Calculations on intermetallic VPt in P4/mmm, tetragonal (+2% equibiaxial strain in (001), other strain components zero) with WC (remark: without LO-TO splitting) yield a maximum zone-center phonon frequency (no LO-TO splitting) of 215 cm^-1. With vdW-DF2, we obtain for hafnium molybdate (HfMo2O8) in P-3m1, trigonal (-3.6% equibiaxial strain in (0001), other strain components zero) (remark: without LO-TO splitting) a maximum zone-center phonon frequency (no LO-TO splitting) of 1008 cm^-1. With vdW-DF-C09, we obtain for KSnH (potassium tin hydride) in P2_1/m, monoclinic (remark: without LO-TO splitting) a maximum zone-center phonon frequency (no LO-TO splitting) of 1413 cm^-1. With HSE06, we obtain for Zn2SSe in I-42d (+1% biaxial strain in the (110) plane, other dimensions held) (remark: without LO-TO splitting) a maximum zone-center phonon frequency (no LO-TO splitting) of 297 cm^-1.